Computed values

Q: What does HSE06 ΔSCF on r2SCAN+rVV10 geometries give for a Si atom (in ClH2Si; bonded to 2 H and Cl, and to F of the surface) of reacted SiH2Cl2 (split into ClH2Si (on Al and F) and Cl (on Al)) on AlN(0001) with 3/4 ML of F (1 ML = one per top-layer Al atom) (surface coverage 1.00 nm⁻²) (remark: its lab check passed, but had no case like this; the slab has an unscreened polarization field; the slab's own field lowers the top's lines by roughly 0.55 eV against the substrate's; other products may be lower)?
A: The core-level Si 2p3/2 binding energy (from the vacuum level of the adsorbate-free surface, calibrated to one measured line) is 109.92 eV.

Q: What does r2SCAN+rVV10//rev-vdW-DF2 give for the reaction Ir(hfac)(CO)2* → Ir(CO)2* + hfac* on Ir(111) precovered with 5.6 NH per nm² (1.61 nm² cell, hfac: hexafluoroacetylacetonate) (remark: the same calculation in rev-vdW-DF2 missed its lab check on clean surfaces' barriers; the layer has a lower arrangement that the search missed; the barrier may be too high, as the path starts above the reactants' lowest state; counts from the reactant's rearranged layer; the top may be too high, as its layer is in a higher form than the reactant's; the search may have missed a lower arrangement of the layer; the clean surface's value is doubtful)?
A: The energy of the transition state less that on the clean surface, both relative to the gas is 0.95 eV.

Q: What does r2SCAN on HSE06 geometries give for Al on Ti's site next to F on O's site in anatase TiO2 (I41/amd) (charge +1, spin 1/2, about C1 symmetry, nucleus: F with 1 Al at 1.90 Å and 2 Ti at 2.12 to 2.29 Å, part of the defect, 2.6 Å from the atom with the most spin) (remark: a lower, rearranged state exists; in a test radical the isotropic part was over 25% off the all-electron value)?
A: The isotropic ¹⁹F hyperfine coupling a is 26.9 MHz and the axial ¹⁹F hyperfine coupling b (A∥ = a + 2b) is 26.5 MHz.

Q: What does r²SCAN give for an O atom (bonded to 2 Ga and 1 Zn at 1.83 to 1.94 Å) (the higher in coupling of 2 such) in a-GaZnO (Ga:Zn = 2:1) (sample 4, generated by quenching, no defect introduced) (remark: such values missed their lab check; a learned potential made the glass)?
A: The quadrupole coupling C_Q of ¹⁷O is 5.78 MHz and the field-gradient asymmetry η is 0.78.